DFT results

LAK predicts that a sheet of Bi2Te3 has an electron affinity of 4.37 eV.
DFT-PBEsol predicts that ordered Mg₀.₇₅Zn₀.₂₅O (Cmmm) (-2% (001) biaxial strain) has an energy relative to the unstrained cell of 9.237 meV/atom and a mean in-plane stress, positive in tension of -7.807 GPa.
SevenNet-0+D3(BJ) (machine-learned potential) gives Ba1 F6 Ga1 Li1 (P3̄1c) a bulk modulus of 49 GPa.
DFT (r2SCAN) predicts that PdPtPI (P3m1) has a volume of 20.1 Å³ per atom.